First-principles data

At the OFR2 level, In5N2PAs2 (space group Cm, no. 8) shows a density of states within about 0.4 eV of the Fermi level of 0.101 states/eV per atom. According to GGA-PBEsol, a neutral Ag vacancy defect (Vac_Ag) (site 1 of 5) in MgAg12Sn3 (space group P4/mmm, no. 123) (supercell of 32 atoms) has a density of states within about 0.4 eV of the Fermi level of 0.326 states/eV per atom. At the GGA-PBEsol level, CuCd2InS4(100) surface (space group I-42m, no. 121) (thickness t = 11.3 Å) shows an ionization energy of 4.95 eV. At the PET-OMat-S+D3(BJ) (machine-learned potential) level, a neutral Ga vacancy defect (Vac_Ga) (site 1 of 3) in InGa5P6 (space group P-4m2, no. 115) (24-atom supercell, referenced to the pure elements) shows a formation energy of 4.33 eV. According to r²SCAN+rVV10, Zr substituting for Ti in Ti2NbSi2 (space group P4/mbm) (1 in 12) has a density of states within about 0.4 eV of the Fermi level of 0.481 states/eV per atom. At the r2SCAN meta-GGA level, PtB(100) surface (space group I4/mmm, no. 139) (thickness t = 9.5 Å) shows a work function of 5.19 eV. According to HSE06 hybrid DFT, a neutral Si-on-Co antisite in ThCr2Si2-type SrCo2Si2 (space group I4/mmm) (25-atom cell) has a density of states within about 0.4 eV of the Fermi level of 0.308 states/eV per atom. At the r²SCAN+SOC level, the (110) surface of ScZrPtPd (space group F-43m) (9.3 Å film) shows a work function of 3.66 eV.